{"formula": "yttrium scandate", "sg": "Ibca", "xc": "Meep, on r²SCAN with the gap of HSE06", "wire-grid polarization extinction ratio (PER) at 193 nm [dB]": 9.8, "optical transmittance of the wire grid at a wavelength of 193 nm [%]": 36}
{"formula": "Pb3MoO6", "sg": "Pnma", "case": "gap: G0W0, wavelength: 193, period: 100, width: 30, height: 150", "xc": "Meep, on r²SCAN with the gap of G0W0 from r²SCAN", "wire-grid polarization extinction ratio (PER) at 193 nm [dB]": 36.2, "optical transmittance of the wire grid at a wavelength of 193 nm [%]": 21}